Simulation summary

tantalum nitride (Fm-3m), isolated 0.38 nm thick (111) slab, 3 atomic layers, Ta-terminated on both sides, T = 300 K, transport along [1-21] by PBEsol on rescaled r²SCAN geometries (remark: not checked against measurements) → ballistic conductance per width (Fermi level shifted by -0.2 eV) 5.38 G₀/nm, ballistic conductance per width (Fermi level shifted by -0.1 eV) 5.18 G₀/nm, ballistic conductance per width (Fermi level shifted by +0.1 eV) 5.58 G₀/nm, ballistic conductance per width (Fermi level shifted by +0.2 eV) 5.77 G₀/nm
single nickel atom on the (0001) face of magnesium by GGA-PBEsol (remark: the same calculation in r2SCAN+rVV10 missed its lab check on barriers; the adatom is metastable, as it's lower once it enters or rearranges the surface) → hopping diffusion barrier in the easiest direction 0.103 eV
Q³ α-cristobalite SiO2(101) surface (4.9 SiOH nm⁻²), band of the O-H stretch of weakly hydrogen-bonded OH bonded to Si (the lower in wavenumber of 2 such; one mode per cell) at the reacting site before the step Al-O-H* + HfCl4 → Al-O-HfCl3* + HCl (earlier: AlMe3 monomer binds at O-H and loses Me as CH4, then H2O replaces the grafted group's Me with OH, releasing CH4 (twice)), A_cell = 1.6 nm² by GGA-PBEsol → mean length of the stretching bonds 0.985 Å
single Ag adatom on clean GaAs(110) by r²SCAN+rVV10 → distance to the nearest Ga atom (at its lowest site) 2.61 Å, height above the clean surface's outermost atom (at its lowest site) 0.72 Å, Bader charge (at its lowest site) 0.11 e, magnitude of its Hirshfeld spin moment (at its lowest site) 0.28 μB
aluminum nitride, Si(Al)–Va(N), spin-polarized, total moment 1 μB at charge state +1 and 0 μB at charge state 0 by HISS (remark: such values missed their lab check) → vertical emission energy if radiative (electron capture at charge +1) 1.48 eV, vertical photoionization energy (electron release from charge 0) 3.15 eV, vertical emission energy if radiative (hole capture at charge 0) 3.47 eV, vertical photoionization energy (hole release from charge +1) 5.14 eV
hydroxylated monoclinic HfO2 (-111) facet with 2.3 terminal OH and 2.3 μ-OH groups per nm², intact adsorbed SiH3Cl, 0.76 nm⁻² coverage by r²SCAN on r²SCAN+rVV10 geometries (remark: partly dissociated, with a bond stretched by over 18%; at best metastable, as a reacted form is lower) → shift of the vacuum level by the adsorbate (relative to the adsorbate-free surface) 0.20 eV
θ-alumina (C2/m), F(O)–F(O), charge -1, spin 1/2, on the O site with 3 Al at a mean 1.83 Å and the O site with 3 Al at a mean 1.79 Å, about C1 symmetry, nucleus: F with 2 Al at 1.81 to 1.82 Å, part of the defect, 3.0 Å from the atom with the most spin by HSE → net spin on the atom (in its Voronoi cell) 0.011 electrons, net p spin on the atom (in its PAW sphere) 0.002 electrons
amorphous In-Ga-Zn-O (In:Ga:Zn = 2:1:2), In atom (with a share of the trapped electrons; neighbours O at 2.05, 2.21 and 2.22 Å; nearest metal Zn at 2.71 Å; 3.73 Å from the defect) at interstitial H (charge -1; as a hydroxyl; nearest metals In at 2.7 Å, Zn at 2.7 Å, Zn at 2.7 Å, Ga at 2.9 Å and Zn at 3.0 Å) by r²SCAN (remark: not checked against measurements; a learned potential made the glass; metals trap two of the electrons, and in HSE06 such forms are almost never as stable as charge +1; includes a lasting rearrangement of the glass; without the cell's charged background, about 0.2 eV higher per unit of positive charge; with the core hole its sign may differ) → initial-state In 1s binding-energy shift (relative to its element's mean in the defect-free film) 0.17 eV, initial-state In 1s binding-energy shift (relative to the same atom without the defect) 0.08 eV
gas-phase dissociation As(NH2)(NHtBu)2⁺ → As(NH2)(NHtBu) + NHtBu⁺ (rearranged) by ωB97M-V//ωB97X-D3(BJ) (remark: not checked against measurements) → dissociation energy at 0 K 0.32 eV
amorphous In-Ga-Zn oxide (In:Ga:Zn = 2:1:3), O atom (bonded to 1 In and 3 Zn; to 1 In and 2 Zn without the defect; 2.95 Å from the defect) at interstitial H (charge -1; as H on metal; nearest metals Zn at 1.7 Å, Zn at 1.7 Å, Zn at 2.6 Å, Zn at 2.7 Å and Zn at 3.0 Å) by r²SCAN (remark: such values missed their lab check; a learned potential made the glass; usually not the lowest form at this charge; includes a lasting rearrangement of the glass) → quadrupole coupling C_Q of ¹⁷O 2.10 MHz, field-gradient asymmetry η 0.55
aqueous reaction HOCl + H16Si10 (SMILES [SiH2]1[SiH]2[SiH2][SiH]3[SiH2][SiH]1[SiH2][SiH]([SiH2]2)[SiH2]3) → HCl + H16OSi10 (SMILES O[SiH]1[SiH]2[SiH2][SiH]3[SiH2][SiH]([SiH2]2)[SiH2][SiH]1[SiH2]3), solutes in molecular (undissociated) form, 1 M in pure water, implicit solvation only by r²SCAN-D4/SMD//B3LYP-D4 (remark: checked against only a few measurements) → Gibbs energy of reaction at 25 °C -315.8 kJ/mol
initially bare diamond(100), with symmetric dimers (2×1), after adsorbing 4.0 HF per nm², A = 1.01 nm² per surface cell by HSE06//r²SCAN+rVV10 (remark: r2SCAN+rVV10 missed its lab check on level shifts; r2SCAN+rVV10's magnetism here may be an artefact) → shift of the vacuum level from the unmodified surface (against the potential deep in the slab) -0.17 eV